- monoclinic Co6Al5Ga3 (space group Pm, #6), Pm configuration, 42% heteroatomic pairs: PET-OMat-S (machine-learned potential) configurational energy relative to the ordered Pm structure containing 75% unlike pairs 3.357 meV per atom